WAg2Se4 (space group I-42m), free-standing 2D crystal, 1-layer | rVV10 | ionization potential 5.21 eV
H3OBr, neutral missing O atom (VO) in a sheet, simulation box of 35 atoms | r2SCAN+D3(BJ)-ATM (remark: doubtful) | ionization potential 7.63 eV
PtSrO3 (11-20) surface (space group R-3), slab thickness = 8.3 Å | PBEsol | ionization potential 4.53 eV
CaCl2 (space group P42/mnm), (101) surface, 6.9 Å film | PBEsol | ionization potential 7.35 eV
BiRuPb2O6, (001) surface slab, ~8 Å thick, indexed on the ordered crystal's axes | HSE06 (remark: not the ground state) | ionization potential 5.11 eV
Ga4InP4As (11-20) surface (space group R3m), slab thickness = 7.9 Å | SG4 | ionization potential 5.14 eV
PtSSe (space group C2/m), free-standing 2D crystal, 1-layer | r2SCAN | ionization potential 6.20 eV
Ag2AlBO4 (space group I-4), (100) surface, 4.8 Å film | HSE12s | ionization potential 6.05 eV